Simulation summary

Calculations on interstitial O near the interface of SiO2 on the polar faces of 4H-SiC (0.4 Å into the amorphous SiO2 from interface 2, the C face, (000-1), of 4H-SiC against SiO2, bonded to 1 C + 1 Si at charge +1, bonded to 3 Si at charge -2) with TASK (remark: one site in one model; a metastable level in HSE06; the same calculation in HSE06 missed its lab check) yield a thermodynamic charge-state transition energy (-1/-2) measured from the valence band top of 4H-SiC of 2.71 eV.